DFT results

When SrCaCu$_{2}$Si$_{2}$ (P4mm) is calculated with PET-OMat-S (machine-learned potential), the wavenumber of the lowest-lying optical phonon at the Brillouin zone centre (negative if imaginary) is 82.94 1/cm.
When Al$_{2}$ZrO$_{5}$ (Cmcm) (ε$_{biax}$ = +1% in the (001) plane) is calculated with DFT-r2SCAN, the wavenumber of the lowest-lying optical phonon at the Brillouin zone centre (negative if imaginary) is 27.09 1/cm, the average high-frequency dielectric constant is 3.446 and the long-wavelength refractive index n$_{∞}$ averaged over polarisation directions is 1.856.
When Sr2Sn4Te5S (C2/m) is calculated with DFT-r2SCAN, the wavenumber of the lowest-lying optical phonon at the Brillouin zone centre (negative if imaginary) is -79.03 1/cm.
We ran DFT-PBEsol on Y$_{2}$Co$_{2}$RhPb (C2/m) and found that its wavenumber of the lowest-lying optical phonon at the Brillouin zone centre (negative if imaginary) is -32.64 1/cm.